[hybrid DFT (HSE06)] orthorhombic Zr₂PtSi₂ in Immm: calculated energy gap = 0.00 eV
[hybrid DFT (HSE06)] RuSnSe, (010)-oriented slab, roughly 9 angstroms thick, using the ordered phase's crystallographic axes, outermost selenium atoms replaced by sulfur: calculated energy gap = 0.00 eV